When a neutral Li interstitial (Liᵢ) in willemite-II silicon nitride in I4̄3d, no. 220 (calculated in a cell of 28 atoms) is calculated with PBE (remark: doubtful), the net μ_spin per cell is 0.035 μ_B and the maximum local spin moment is 0.002 μ_B.

We ran r2SCAN on a neutral vacant S site (VS) in manganese sulfide (MnS) in R3̄m, no. 166 (calculated in a cell of 28 atoms) and found that its net μ_spin per cell is 0.000 μ_B and its maximum local spin moment is 4.287 μ_B.

We ran PBEsol on a substitutional Cu dopant (CuNi) in face-centered cubic nickel (site fraction 1/27) (remark: doubtful) and found that its net μ_spin per cell is 16.23 μ_B.

When Au at the Pt position (AuPt) in PtCs₂C₂ in P3̄m1, no. 164 (site fraction 1/6) is calculated with PBE (remark: doubtful), the net μ_spin per cell is 0.000 μ_B and the maximum local spin moment is 0.000 μ_B.